Computed values

Crystal, System, Theory, Remark, Result
the reaction Mo((CH3)3CN)2(N(CH3)2)2* → Mo(CH3C(CH2)(CH3)N)((CH3)3CN)(N(CH3)2)2* + H* on Mo(110) precovered with 24.0 B per nm², 1.75 nm² cell, harmonic transition-state theory on optB88-vdW//rev-vdW-DF2, "the same calculation in rev-vdW-DF2 missed its lab check on clean surfaces' barriers; the search may have missed a lower arrangement of the layer; may be too fast, as any rise to the separated fragments isn't counted", log10(k_f/s⁻¹) at 200 °C -3.6; log10(k_f/s⁻¹) at 300 °C -0.9; log10(k_f/s⁻¹) at 400 °C 1.1; common logarithm of the reaction probability per molecule striking the surface from the gas at 300 °C 0.0
surface reaction CCHC(C)O_ads → CCHCO_ads + C_ads over Ru(101̄5), -, harmonic transition-state theory on r2SCAN+rVV10//rev-vdW-DF2, the same calculation in rev-vdW-DF2 missed its lab check on barriers, log10(k_f/s⁻¹) at 200 °C -0.6; log10(k_f/s⁻¹) at 300 °C 1.8; log10(k_f/s⁻¹) at 400 °C 3.5; base-10 logarithm of the per-site reverse rate constant in s⁻¹ at 300 °C and unit coverages 2.1